Calculated properties

r²SCAN predicts that the (110) surface of VWMoRu (F-43m) (8.7 Å film) has an electron work function of 4.8 eV.